| Compound | Theory | Remark | Result |
|---|---|---|---|
| Ag(110)–1L-antimonene interface | r²SCAN+rVV10 | - | work of separation without relaxation 0.913 J m-2; monolayer–substrate separation 2.39 Å; work function Φ of the contact 4.19 eV; change in E_vac after adding the 2D layer -0.0679 eV |
| cubic MgAu(110)/tetragonal Y₂Ge₂O₇(101) interface | r²SCAN+rVV10 | - | d_min (film–substrate) 1.95 Å; interface dipole (ID) -0.665 eV |
| Pnma GeSe(100) on P-3m1 ZrS2(0001) | r²SCAN+rVV10 with HSE06 band edges | - | VBM of GeSe relative to ZrS₂ 1.13 eV; CBM of GeSe relative to ZrS₂ 0.790 eV |
| CaI₂/HfS₂ bilayer | r²SCAN+rVV10 with HSE06 band edges | this method failed a lab check: barrier for holes | VBM of HfS₂ relative to CaI₂ 0.185 eV |